Simulation summary

formula, space group, theory, refractive index (RI), Δn, measured
HoCuSnCl6, R-3, "r2SCAN, of the electrons alone, at long wavelengths", 1.837, 0.218, -
Ca5As6P2, C2/m, "r2SCAN, of the electrons alone, at long wavelengths", 3.050, 0.135, -
fergusonite LaNbO4, C2/c, "r2SCAN, of the electrons alone, at long wavelengths", 2.100, 0.092, "refractive index 2.2 (at 589 nm, greatest principal value)"
CsRb2LuF6, Pc, "r2SCAN, of the electrons alone, at long wavelengths", 1.441, 0.004, -
YBiWO6, C2, "r2SCAN, of the electrons alone, at long wavelengths", 2.220, 0.082, -
K2AlF5, P4/mmm, "r2SCAN, of the electrons alone, at long wavelengths", 1.345, 0.023, -
Th2Si(P2O7)3, P21/m, "r2SCAN, of the electrons alone, at long wavelengths", 1.616, 0.046, -
Cd(SCN)2, P21/c, "r2SCAN, of the electrons alone, at long wavelengths", 1.938, 0.589, -
Ga2SiO5, P21/m, "r2SCAN, of the electrons alone, at long wavelengths", 1.727, 0.067, -
CsWF7, R3, "r2SCAN, of the electrons alone, at long wavelengths", 1.497, 0.021, -
CsNbWO6, Ima2, "r2SCAN, of the electrons alone, at long wavelengths", 2.168, 0.094, -
LiTlO2, I41/amd, "r2SCAN, of the electrons alone", 2.436, 0.155, -